Calculated properties

chalcopyrite ZnSiAs$_{2}$ / DD-RSH-CAM / calculated widest gap near the Fermi level 1.704 eV / calculated gap between filled and empty levels 1.704 eV; vs experimental value: band gap 1.7 eV (chalcopyrite, 298 K)
In2CrMnO6 (P1), N substituting for O (site 4 of 6), 1 in 18 / HSE / calculated widest gap near the Fermi level 2.182 eV / calculated gap between filled and empty levels 2.182 eV / net spin moment of the cell 20 μB / largest spin moment on one atom 3.512 μB